Calculated properties

* SnSi₇ (P3m1), +2% isotropic strain within the (0001) plane: PET-MAD-S 1.6 (machine-learned potential) elastic strain energy 9.307 meV atom⁻¹, mean in-plane normal stress in the tension-positive convention 3.332 GPa
* ZnGeN2 (P3m1), +1.6% biaxial strain in the (10-10) plane: PET-OMAD-S+D3(BJ) (machine-learned potential) elastic strain energy 5.292 meV atom⁻¹, mean in-plane normal stress in the tension-positive convention 4.608 GPa
* ZrWS₄, two-dimensional structure, uniaxial strain ε_yy = -1%, y in-plane and ⊥ shortest lattice vector: PET-OMAD-S (machine-learned potential) elastic strain energy 0.814 meV atom⁻¹, 2D uniaxial stress σ (positive in tension) -0.819 N/m
* monoclinic NiP₂, (100) plane strained biaxially by +1.6%, remaining dimensions unchanged: LDA elastic strain energy 11.08 meV atom⁻¹, mean in-plane normal stress in the tension-positive convention 7.659 GPa
* tetragonal TiPbO₃ (P4mm), (001) plane strained biaxially by +1%, remaining dimensions unchanged: PBE elastic strain energy 1.815 meV atom⁻¹, mean in-plane normal stress in the tension-positive convention 2.408 GPa
* ZnCdSi₂O₆ (R3), (0001) plane strained biaxially by +4.5%, remaining dimensions unchanged: PBEsol elastic strain energy 55.42 meV atom⁻¹, mean in-plane normal stress in the tension-positive convention 18.74 GPa
* RuRh (C2), +1% biaxial strain in the (010) plane, other dimensions held: PET-OMAD-S (machine-learned potential) elastic strain energy 6.069 meV atom⁻¹, mean in-plane normal stress in the tension-positive convention 7.071 GPa
* AlSb (F-43m), -2.4% uniaxial strain along [110]: PBE+D3(BJ) elastic strain energy 4.306 meV atom⁻¹, σ (uniaxial, tension positive) -1.972 GPa